## monoclinic AgSi2Bi2As (No. 9)
OFR2 results
remark: doubtful: it includes the strain energy of another functional's geometry
mixing energy relative to AgSi2As3 and AgSi2Bi3 in the Cc structure: 38.42 meV per atom

## triclinic Ag2Si4BiAs5 (No. 1)
PBEsol results
mixing energy relative to AgSi2As3 and AgSi2Bi3 in the Cc structure: 16.58 meV per atom